Calculated properties

According to optB88-vdW, titanium diselenide (TiSe₂) in R-3m has a D(E) averaged from about 0.2 eV below to about 0.2 eV above E_F of 0.312 states/eV per atom and a mean carrier speed at the Fermi energy of 3.609 10⁵ m/s.

According to r²SCAN, Lu2Si2O7 in C2/m (+1.5% biaxial strain in the (100) plane) has a maximum distance from Si to its first-shell neighbors of 1.640 Å and an ε_zz (z normal to the (100) plane) of -1.240 %.